PBEsol on rescaled r²SCAN geometries run on AlN [P63mc], cleavage through a sheet of Cd on Al sites in the (10-10) plane, wurtzite structure, 1.62 Cd per nm² or 1 per 4 primitive cells of the plane, neutral cell, cut between atomic planes 1.79 Å apart, with Al and N outermost on both sides (remark: not checked against measurements; may depend on the slab's thickness) finished: E_seg per Cd atom (bulk → relaxed cleavage surface, negative values weaken cohesion) = -1.81 eV, relative change in relaxed cleavage energy compared with the pristine crystal = -10.0 %, relaxed work of separation W_sep (both surfaces combined) = 4.22 J/m²